Calculated properties

At the r2SCAN-D4//ωB97X-D3(BJ) level, gas-phase negative ion formation via e⁻ + WF4(NH2) → WF3(NH2) + F⁻ (remark: not checked against measurements) shows a thermochemical threshold energy at 0 K of 2.24 eV. At the DFT (r2SCAN) level, an O atom (bonded to 1 In, 1 Ga and 1 Zn; to 1 In, 1 Ga and 2 Zn without the defect; 2.87 Å from the defect) at an O vacancy holding two H (charge +2; as one H on metal and a hydroxyl; the missing O was bonded to 1 In and 3 Zn; nearest metals Zn at 1.9 Å, Zn at 2.0 Å, Zn at 2.4 Å, In at 2.6 Å and Ga at 3.1 Å) in amorphous InGaZnO_x (In/Ga/Zn molar ratio 1/1/4) (remark: such values missed their lab check; a learned potential made the glass) shows a quadrupole coupling C_Q of ¹⁷O of 4.30 MHz and a field-gradient asymmetry η of 0.59. At the DFT (r2SCAN) level, polar orthorhombic (Pca21) Hf0.5Zr0.5O2 with N on 9.38% of the anion sites and compensating vacancies on 4.69% of the O sites (relaxed lattice parameters and positions (zero stress), one Hf16Zr16O55N6 SQS, no configurational averaging) (remark: a more distorted form of the stress-free polar phase is lower) shows a mean static permittivity (at fixed strain) of 25.2, a static permittivity along the long axis a (at fixed strain) of 22.4, a static permittivity along b (at fixed strain) of 26.0 and a static permittivity along the polar axis c (at fixed strain) of 27.1. At the r2SCAN-D4//ωB97X-D3(BJ) level, the gas-phase dissociation SiMe3(SMe) → SiMe2(SMe) + CH3 (remark: not checked against measurements) shows a bond dissociation energy at 0 K of 3.52 eV. At the transition-state theory on ωB97M-V//r2SCAN+rVV10 level, tricarbonyl(trimethylenemethane)ruthenium adsorbed on a full inhibitor layer of bis(dimethylamino)dimethylsilane (bound by SiMe2(NMe2)2 + H* → SiC4H12N* + C2H7N; 1.8 per nm²), less one molecule per cell, on amorphous Al2O3 with 7.2 OH/nm² (in-plane cell area 1.11 nm², pressure of the gas 10 Pa) (remark: not checked against measurements; one patch of a glass that a learned potential made; the slab has a lower form; with estimated vibrations) shows a log10 of the equilibrium fractional coverage by the intact molecule, ignoring reactions (250 °C) of -6.1. According to RPBE + harmonic transition-state theory on rescaled r2SCAN geometries and vibrations, migration of the oxygen interstitial in cubic NiAl (nickel monoaluminide) (Pm-3m) (H2O/H2 atmosphere at 1 bar per gas, treated as a dilute solid solution with no compound precipitation) (remark: not checked against measurements; rough, as the barrier is comparable to kT) has a log10 of the permeability in atoms/(m s) (100 °C) of -7.4, a log10 of the permeability in atoms/(m s) (400 °C) of 4.9 and a log10 of the permeability in atoms/(m s) (800 °C) of 10.8. According to DFT (r2SCAN), an O atom (bonded to 1 In, 1 Ga and 1 Zn; 3.79 Å from the defect) at interstitial H (charge +1; as a hydroxyl; nearest metals Ga at 2.4 Å, Zn at 2.5 Å, Ga at 2.7 Å, Ga at 3.4 Å and Zn at 3.5 Å) in amorphous InGaZnO4 of low density (5.24 g/cm³) (remark: such values missed their lab check; a learned potential made the glass) has a quadrupole coupling C_Q of ¹⁷O of 5.74 MHz and a field-gradient asymmetry η of 0.65. At the scalar-relativistic r2SCAN level, an isolated pair of neutral Fe and Br atoms (lowest electronic state found) shows a highest occupied orbital energy (0.25 Å apart) of -5.31 eV, a highest occupied orbital energy (0.3 Å apart) of -5.54 eV, a highest occupied orbital energy (0.35 Å apart) of -3.09 eV, a highest occupied orbital energy (0.4 Å apart) of -3.12 eV, a highest occupied orbital energy (0.45 Å apart) of -3.24 eV and a highest occupied orbital energy (0.5 Å apart) of -3.61 eV. According to ωB97M-V/SMD//B3LYP-D4, the aqueous cleavage of the Si-Si bond of Si(OSiH3)(SiH3)(OH)-SiH3 (a cluster model of silicon with oxygen) by OH⁻ (3 further explicit waters, etchant at 1 mol/L, associative path) (remark: this method missed its lab check) has an electronic energy of the product complex relative to the separated reactants of -190.2 kJ/mol. According to RPBE on rescaled r2SCAN geometries, a freestanding [2-1-10]-oriented nanowire, 0.75 nm in diameter, of hexagonal TaN (tantalum nitride) (P-6m2) (wire stoichiometry Ta6N6, 12 atoms in the 1D unit cell, temperature 300 K, axial current flow) (remark: not checked against measurements; functionals differ widely on its moments) has a ballistic conductance of 4.10 G₀, a ballistic conductance per cross-sectional area of 0.709 ×10¹⁵ S/m², a ratio to the bulk's ballistic conductance per area of 17.1, a ratio to the bulk's conductivity (at the same constant relaxation time) of 17.5 and a share of the ballistic conductance in the majority spin channel of 51 %. According to r2SCAN+rVV10, a free-standing (111) slab of polar orthorhombic (Pca21) Hf0.5Zr0.5O2 with 8 cation layers (polar axis [001], Hf planes alternating with Zr planes, O → 2 F substitution at a coverage of 4 per 45 Å² on each surface) (remark: not checked against measurements) has a polar displacement in the film's middle as a share of the bulk's (along the bulk's direction) of 74 %, a polar displacement of the cations relative to the anions in the film's middle (in-plane magnitude) of 0.218 Å and a polar displacement of the cations relative to the anions in the film's middle (toward the positive face) of 0.059 Å. At the rev-vdW-DF2//r2SCAN+rVV10 level, the reaction [C2H6N]* + Ru(dmbd)(CO)3 → [C2H6N]Ru(dmbd)(CO)2* + CO (Ru(dmbd)(CO)3 = tricarbonyl(2,3-dimethylbutadiene)ruthenium) at a full inhibitor layer of bis(dimethylamino)dimethylsilane (bound by SiMe2(NMe2)2 → SiC4H12N* + C2H6N*; 1.1 per nm²) on bare TiN(100) (1.78 nm² cell) (remark: not checked against measurements; its electronic state is in doubt) shows a reaction energy (from the separated reactants to the adsorbed products) of 0.78 eV.